Calculated properties

optB88-vdW//rev-vdW-DF2 run on SiCl3N(CH3)2 adsorbed on Si-terminated MnP-type RhSi(011) (axes b < a < c) (remark: the same calculation in rev-vdW-DF2 missed its lab check on binding energies) finished: Gibbs adsorption energy within the harmonic approximation at 200 °C and 10 Pa = 0.35 eV, Gibbs adsorption energy within the harmonic approximation at 300 °C and 10 Pa = 0.64 eV, Gibbs adsorption energy within the harmonic approximation at 400 °C and 10 Pa = 0.93 eV
CCSD(T)//ωB97X-D3(BJ) run on CH + H channel of gas-phase CH2 dissociation (remark: not checked against measurements) finished: bond dissociation energy at 0 K = 4.28 eV
r2SCAN ΔSCF on r2SCAN+rVV10 geometries run on hydroxylated α-cristobalite SiO2(101) (single silanols, 4.9 OH/nm²), C atom (in C4H12NOSi; bonded to 3 H and N; one of 2 alike) of the adsorbed product of the step O-SiMe2(NMe2)* + N2O → O-SiMe(NMe2)(OMe)* + N2 (earlier: SiMe2(NMe2)2 binds at O-H and loses NMe2 as HNMe2), surface coverage 0.61 nm⁻² (remark: not checked against measurements; the product may have lower forms) finished: C 1s binding energy shift relative to C bonded to 3 H and one N in gas-phase SiMe2(NMe2)2 = 0.36 eV, C 1s XPS binding energy shift due to initial-state effects, relative to C attached to 3 H and N in bis(dimethylamino)dimethylsilane (BDMADMS) vapor = 0.91 eV, final-state contribution to the C 1s binding-energy shift relative to C bonded to 3 H and N in gas-phase SiMe2(NMe2)2 = -0.55 eV
scalar-relativistic r2SCAN run on pair of neutral Cu and Ru atoms in vacuum, spin-polarized (unrestricted), lowest state found finished: excess of α over β electrons at an interatomic distance of 0.7 Å = 1, excess of α over β electrons at an interatomic distance of 0.8 Å = 1, excess of α over β electrons at an interatomic distance of 0.9 Å = 1, excess of α over β electrons at an interatomic distance of 1 Å = 1, excess of α over β electrons at an interatomic distance of 1.1 Å = 1, excess of α over β electrons at an interatomic distance of 1.2 Å = 1
optB88-vdW//rev-vdW-DF2 run on surface reaction CH3OH_ads → CH2OH_ads + H_ads on Mo(110) with 2.7 × 10¹⁴ cm⁻² of preadsorbed CH2CHCH2, A = 1.12 nm² (remark: the same calculation in rev-vdW-DF2 missed its lab check on clean surfaces' barriers; any barrier to entering the layer is left out) finished: apparent activation barrier, referenced to the gas-phase reactant = 0.21 eV
HSE06 run on monoclinic ZrO2 [P21/c], C on O's site, charge +1, spin 1/2, on the O site with 3 Zr at a mean 2.09 Å, about C1 symmetry, nucleus: C with 1 O at 1.38 Å and 3 Zr at 2.28 to 2.50 Å, part of the defect and with the most spin (remark: this charge is never the stable one) finished: isotropic HFCC for ¹³C = 57.3 MHz, ¹³C anisotropic hyperfine parameter b (A∥ = a + 2b) = 57.9 MHz, Voronoi spin population of the atom = 0.624 electrons, spin-up minus spin-down s occupation in the atom's PAW sphere = 0.019 electrons, integrated p spin density inside the atomic PAW sphere = 0.316 electrons
r2SCAN run on amorphous Ga-Zn oxide (Ga:Zn = 1:5), O atom (bonded to 4 Zn; 3.16 Å from the defect) at an O vacancy (charge 0; the missing O was bonded to 1 Ga and 2 Zn; nearest metals Ga at 1.6 Å, Zn at 1.6 Å, Zn at 1.7 Å, Zn at 3.2 Å and Ga at 3.3 Å) (remark: not checked against measurements; a learned potential made the glass; with the core hole its sign may differ) finished: initial-state ΔBE(O 1s) vs. the O mean in the defect-free film = -0.30 eV, initial-state O 1s core-level shift (CLS) from the same atom's binding energy in the pristine structure = -0.01 eV
transition-state theory on ωB97M-V//PBE0-D3(BJ) run on gas-phase reaction BCl2(NEt2) → BCl2(NHEt) + C2H4 (remark: not checked against measurements) finished: log10 of the high-pressure-limit unimolecular rate constant k∞ in s⁻¹ at 200 °C = -24.0, log10 of the high-pressure-limit unimolecular rate constant k∞ in s⁻¹ at 300 °C = -17.3, log10 of the high-pressure-limit unimolecular rate constant k∞ in s⁻¹ at 400 °C = -12.6
RPBE run on single Mn adatom on clean tetragonal W2N(001) (β-Mo2N structure) (remark: the same calculation in r2SCAN+rVV10 missed its lab check on metal adatoms; the adatom is metastable, as it's lower once it enters or rearranges the surface; the surface is metastable, as it has a lower form) finished: adsorption energy referenced to the isolated gas-phase atom (negative if bound) = -2.658 eV
r2SCAN+rVV10 run on AlN(10-10) with adsorbed NH2 (one per top Al) and H (one per top N), reaction N-H* + SiH(NMe2)3 → N-SiH(NMe2)2* + HNMe2 (first ligand exchange), surface supercell of 0.93 nm² (remark: other bonds change too) finished: Si-N bond length of the newly formed bond in the product = 1.70 angstrom
r2SCAN run on cubic titanium carbide TiC [Fm-3m, #225], interstitial Ni (Ni_i) diffusion finished: Bader charge on Ni in the most stable configuration = 0.08 e, magnetic moment of the nickel atom in the minimum-energy configuration = 0.0 μB, relaxation volume in the lowest-energy state = 16.3 Å^3, shortest Ni-C distance in the lowest-energy state = 1.92 angstrom, shortest Ni-Ti distance in the lowest-energy state = 2.16 angstrom
CCSD(T)//ωB97M-V run on gas-phase reaction GaI3 + NH3 → GaI2(NH2) + HI (remark: not checked against measurements; the saddle lies below the separated products; the barrier from the reactants' complex may be much higher) finished: enthalpy of activation at 298 K (one step, relative to separated reactants) = 64.6 kJ mol⁻¹
rev-vdW-DF2//r2SCAN+rVV10 run on Si(110), with one H on each top Si atom, reaction Si-H* + SiH3Cl → Si-Cl* + SiH4, 1.25 nm² cell (remark: not checked against measurements) finished: ΔE_r for forming the adsorbed products from the non-interacting reactants = -0.21 eV, overall energy change of reaction from isolated reactants to isolated products = -0.08 eV, desorption energy of the gaseous by-product = 0.12 eV
r2SCAN-D4//ωB97X-D3(BJ) run on the gas-phase dissociative ionization e⁻ + AuCl(PF3) → Au(PF3)⁺ + Cl + 2 e⁻ (remark: not checked against measurements) finished: E_th (thermochemical, 0 K) = 11.94 eV
r2SCAN ΔSCF on r2SCAN+rVV10 geometries run on clean (110)-oriented NiAl surface, N atom (bonded to 2 C and Ti, and to Al of the surface; one of 2 alike) of intact adsorbed Ti(NMe2)4, surface coverage 1.08 nm⁻² (remark: not checked against measurements) finished: XPS chemical shift of N 1s relative to nitrogen bonded to 2 C and Ti in gaseous tetrakis(dimethylamido)titanium, corrected by adding the adsorbate-free substrate's work function = 0.24 eV, initial-state part of the N 1s shift (relative to N bonded to 2 C and Ti in gaseous Ti(NMe2)4, after adding the adsorbate-free surface's work function) = 2.04 eV, final-state (screening) part of the N 1s shift (relative to N bonded to 2 C and Ti in gaseous Ti(NMe2)4, after adding the adsorbate-free surface's work function) = -1.80 eV
LAK on r2SCAN geometries run on 3C-SiC (space group F-43m) doped with 3.0×10²¹ cm⁻³ Bi occupying 6.25% of the C sites, periodic charge-neutral doping, pristine r2SCAN lattice constants, SOC not included (remark: not checked against measurements; the valence band edge is ill-defined) finished: calculated mean energy of the Bi p level in the gap (above the valence band edge) = 0.34 eV, calculated bottom of the Bi p level in the gap (above the valence band edge) = -0.18 eV, calculated top of the Bi p level in the gap (above the valence band edge) = 0.83 eV, Bi p gap-state occupancy = 100 %, share on Bi of the Bi p level in the gap = 32 %
HSE06 on r2SCAN+rVV10 geometries run on m-Hf0.5Zr0.5O2 (111) slab in vacuum (P21/c, 3 cation layers), Hf and Zr on alternating planes, each surface covered with 4 H2O per 49 Å² cell (remark: not checked against measurements; sensitive to the arrangement of H) finished: absolute vacuum-level difference between the two surfaces = 0.11 eV, ionisation energy change ΔIE from the bare film (bulk band-edge reference, two-face average) = -0.94 eV
r2SCAN run on GaN:Ge (P63mc, [Ge] = 1.2×10²¹ cm⁻³, 2.78% of N sites), periodic charge-neutral doping, pristine r2SCAN lattice constants, SOC not included (remark: not checked against measurements; the valence band edge is ill-defined) finished: calculated mean energy of the lowest majority-spin impurity band in the gap (above the valence band edge) = 0.48 eV, calculated bottom of the lowest majority-spin impurity band in the gap (above the valence band edge) = 0.25 eV, calculated top of the lowest majority-spin impurity band in the gap (above the valence band edge) = 0.67 eV, occupied fraction of the lowest majority-spin defect band in the energy gap = 100 %, share on Ge of the lowest majority-spin impurity band in the gap = 30 %, share on Ge's neighbors of the lowest majority-spin impurity band in the gap = 26 %
ωB97M-V//ωB97X-D3(BJ) run on gas-phase dissociation SnCl(NMe2)2⁻ → Sn(NMe2)2⁻ + Cl (remark: not checked against measurements) finished: 0 K dissociation energy = 4.58 eV
r2SCAN ΔSCF on r2SCAN+rVV10 geometries run on Al2O3(0001) (α phase, clean surface), surface O atom (bonded to 2 Al, and to Nb of the adsorbate; 0.3 Å above the adsorbate-free surface's top heavy atom) beside reacted NbCl5 (split into Cl4Nb (on Al and O) and Cl (on Al)), surface coverage 0.73 nm⁻² (remark: its lab check passed, but had no case like this; other products may be lower) finished: oxygen 1s ionisation energy referred to the adsorbate-free surface's vacuum level after calibration against a single measured line = 536.41 eV, oxygen 1s core-electron binding energy shift (ΔCEBE) from the same level in the substrate = 1.08 eV, O 1s initial-state shift vs. the substrate line = 1.98 eV, screening component of the substrate-referenced oxygen 1s binding-energy shift = -0.90 eV
HSE06 on r2SCAN geometries run on amorphous In-Ga-Zn-O (In:Ga:Zn = 10:1:1), In atom (bonded to 5 O; 3.29 Å from the defect) at an O vacancy holding two H (charge +2; as one H on metal and a hydroxyl; the missing O was bonded to 3 In and 1 Zn; nearest metals In at 1.9 Å, In at 2.3 Å, Zn at 2.6 Å, In at 2.8 Å and In at 3.4 Å) (remark: such values missed their lab check, which had only other elements; a learned potential made the glass) finished: nuclear quadrupole interaction constant C_Q(¹¹⁵In) = 354 MHz
LAK on r2SCAN geometries run on amorphous In-Ga-Zn-O (In:Ga:Zn = 1:4:1), O atom (bonded to 1 In and 2 Ga; 3.48 Å from the defect) at an O vacancy holding one H (charge +1; as H on metal; the missing O was bonded to 1 In and 2 Ga; nearest metals Ga at 1.9 Å, In at 2.5 Å, Ga at 2.9 Å, Ga at 2.9 Å and Ga at 3.3 Å) (remark: such values missed their lab check; a learned potential made the glass) finished: ¹⁷O quadrupolar coupling constant C_Q = 3.63 MHz
r2SCAN+rVV10//rev-vdW-DF2 run on reaction CNH* → NH* + C* on Ni/Si-terminated NiSi(010) (axes b < a < c) (remark: not checked against measurements) finished: ΔE_rxn (species adsorbed separately) = -0.93 eV
r2SCAN run on a-InGaZnO4 at a low density of 4.75 g/cm³, Ga atom (bonded to 4 O; 3.56 Å from the defect) at interstitial H (charge -1; as a hydroxyl; nearest metals Zn at 2.5 Å, In at 2.7 Å, In at 2.7 Å, Ga at 2.9 Å and Ga at 3.6 Å) (remark: not checked against measurements; a learned potential made the glass; it may ionize in a larger cell; metals trap two of the electrons, and in HSE06 such forms are almost never as stable as charge +1; without the cell's charged background, about 0.2 eV higher per unit of positive charge; with the core hole its sign may differ) finished: initial-state ΔBE(Ga 1s) vs. the Ga mean in the defect-free film = 0.23 eV, initial-state Ga 1s core-level shift (CLS) from the same atom's binding energy in the pristine structure = -0.04 eV
r2SCAN-D4//PBE0-D3(BJ) run on gas-phase reaction GaH2(tBu) → GaH3 + Me2C=CH2 (remark: the same calculation in ωB97M-V missed its lab check) finished: single-step enthalpy barrier at 298 K = 115.4 kJ mol⁻¹
HSE06-D3(BJ)//r2SCAN+rVV10 run on otherwise H-covered 3C-SiC(001)-2×1, reaction C2H2(g) → C2H2* (addition to dangling bonds; one C atom bonds to each site) at the two atoms of one dimer (bare Si and bare Si), surface supercell of 1.52 nm² (remark: not checked against measurements; one of the step's bonds has already formed) finished: E_ads of the unreacted molecule (negative = bound) = -1.41 eV
r2SCAN-D4//ωB97X-D3(BJ) run on gas-phase ion-pair formation e⁻ + ZrCl3(OiPr) → ZrCl3⁻ + OiPr⁺ (rearranged) + e⁻ (remark: not checked against measurements; a ground state's spin is unsure) finished: E_th (thermochemical, 0 K) = 9.35 eV
ωB97M-V/SMD//B3LYP-D4 run on cleavage of the Si–N bond of the silicon nitride cluster model Si(NH2)3-NHSi(NH2)3 by HF in aqueous solution, microsolvated by 3 extra waters, 1 mol/L etchant, associative route (remark: this method missed its lab check) finished: electronic energy of the entrance-channel complex relative to the separated-reactant asymptote = -83.2 kJ mol⁻¹, electronic energy ΔE of the first TS (formation of the silicon-fluorine bond) with the isolated reactants as zero = -62.7 kJ mol⁻¹, ΔE_elec of the first intermediate (adduct) vs. separated reactants = -127.5 kJ mol⁻¹, second-step (H transfer) transition-state electronic energy relative to the reactants at infinite separation = -84.6 kJ mol⁻¹, electronic energy of the second intermediate (adduct) relative to the isolated reactants = -80.6 kJ mol⁻¹, electronic energy of the third transition state (hydrogen transfer) with respect to the separated reactants = -59.8 kJ mol⁻¹
PBEsol on r2SCAN+rVV10 geometries run on T-phase (P4mm) KNbO3 (001) layer between two grounded Pt (001) contacts, 17 cation planes thick, ending in KO, fcc Pt strained to fit the film, abrupt single-domain model (remark: the same calculation in HSE06 missed its lab check; a band edge may be pinned at the Fermi level) finished: electron SBH at the interface on the tail side of the polarization vector = 0.99 eV, n-type Schottky barrier with polarisation pointing towards the interface = 0.23 eV, hole barrier height for polarization directed away from the interface = 0.55 eV, hole injection barrier at the electrode to which the polarization points = 1.31 eV
HSE06 run on 1T-HfS2 (monolayer, free-standing), defect: K adatom (remark: a carrier spreads over the cell; such sites, shapes and spins missed their lab check) finished: net spin magnetic moment (q = 0) = 1 μB, K–S bond length to the nearest neighbor (q = 0) = 3.12 angstrom, K height above the top atomic layer in charge state 0 = 2.32 angstrom, Bader charge on K (q = 0) = 0.90 e
PBEsol run on cubic intermetallic Pt7Cu [Fm-3m, #225], r²SCAN geometry finished: areal ballistic conductance for transport normal to the (001) plane = 1.53 ×10¹⁵ S/m², areal ballistic conductance for transport normal to the (110) plane = 1.52 ×10¹⁵ S/m², areal ballistic conductance for transport normal to the (111) plane = 1.43 ×10¹⁵ S/m²
RPBE//r2SCAN+rVV10 run on InP(110) surface without adsorbates, reaction Hf(NMe2)4 → Hf(NMe2)3* + NMe2* (dissociative adsorption), surface supercell of 1.47 nm² (remark: not checked against measurements) finished: E_ads of the unreacted molecule (negative = bound) = 0.50 eV, reaction energy relative to the separated reactants = 1.25 eV, reaction energy ΔE, separated reactants → product, at the most favorable site found = 0.96 eV